Simulation summary

formula & symmetry & system & theory & remark & result \\
\hline
monoclinic HfO$_{2}$ & - & defect pair of a lanthanum substitutional on hafnium and a tantalum substitutional on hafnium, charge state +1, total spin 1/2, approximate point group C1 & r²SCAN on HSE06 geometries & - & total spin population on the Hf atoms -0.03 electrons; total spin population on the La atoms 0.03 electrons; total spin population on the O atoms 1.00 electrons; total spin population on the Ta atoms 0.00 electrons \\
4H-SiC(0001) with each top Si singly capped by H, 12.2 H per nm² of which are replaced by I & - & removal of one surface atom as CI4(g), simulation cell with a 0.98 nm² cross-section parallel to the surface & r²SCAN+rVV10 & not checked against measurements; a rebuilt layer, which a real surface needn't reach; an upper bound; on the hexagonally stacked one of this polytype's two terraces & ΔE$_{rem}$ (minimum over sites found, any ligands supplied by the surface) 4.29 eV \\
F on O's site in amorphous Ga-Zn oxide (Ga:Zn = 1:5) & - & at an O site originally bonded to Zn at 1.89 Å, Zn at 1.94 Å, Zn at 1.96 Å, Zn at 2.19 Å & HSE06 & a learned potential made the glass; not checked against measurements; one site in one model & Fermi level, counted upwards from the conduction band minimum, at which the ion takes two electrons and parts into a neutral O vacancy and a distant ion (charge +1) 0.02 eV \\
lone Au adatom at a square-microfaceted A step on Pd(111) & - & - & transition-state theory on r²SCAN+rVV10 with PBEsol's prefactor & this method missed its lab check on barriers; the slab's magnetism may be an artefact & edge-diffusion jump rate per path along the base of the step at 25 °C 560000 s⁻¹; edge-diffusion jump rate per path along the base of the step at 100 °C 1.2e+07 s⁻¹; edge-diffusion jump rate per path along the base of the step at 250 °C 4e+08 s⁻¹; edge-diffusion jump rate per path along the base of the step at 400 °C 2.8e+09 s⁻¹ \\
antipolar orthorhombic (Pbca) HfO2 with Y on 12.5% of the cation sites and compensating vacancies on 3.12% of the O sites & - & clamped to the polar phase's (111) plane at -2% biaxial strain, in its own lowest orientation, one quasi-random Hf28Y4O62 cell & r²SCAN+rVV10 & not checked against measurements & computed band gap E$_{g}$ (counting any defect levels) 4.54 eV \\
amorphous In-Ga-Zn oxide (In:Ga:Zn = 4:1:1) & - & Ga atom (neighbours O at 1.91, 1.94, 2.01 and 2.08 Å; H at 1.55 Å; nearest metal In at 3.04 Å; 1.55 Å from the defect) at interstitial H (charge -1; as H on metal; nearest metals Ga at 1.6 Å, In at 2.8 Å, In at 3.1 Å, In at 3.3 Å and Ga at 3.3 Å) & r²SCAN & not checked against measurements; a learned potential made the glass; usually not the lowest form at this charge; without the cell's charged background, about 0.2 eV higher per unit of positive charge; with the core hole its sign may differ & Ga 1s XPS binding energy shift (initial-state approximation) referenced to the mean of all Ga sites in the defect-free film -0.55 eV; initial-state Ga 1s core-level binding energy shift relative to the same atom in the defect-free structure -0.78 eV \\
Nb$_{2}$N & P-31m & sodium diffusion by exchange with a vacancy, replacing niobium, with a niobium-site vacancy as its partner & RPBE on r²SCAN geometries & not checked against measurements; activation energies built on it missed their lab check & migration barrier within the (001) plane 3.51 eV; E$_{m}$ (3D), upper bound 3.77 eV; maximum saddle-point energy of the dopant-moving jumps, with the lowest dopant–vacancy pair as zero 1.37 eV \\
amorphous In-Zn oxide (In:Zn = 5:1) & - & O atom (bonded to 3 In and 1 Zn at 2.00 to 2.27 Å), defect-free, quenched sample 4 & r²SCAN & such values missed their lab check; a learned potential made the glass & ¹⁷O quadrupole coupling C_Q (eQV_zz/h) 3.39 MHz; EFG asymmetry parameter η 0.86 \\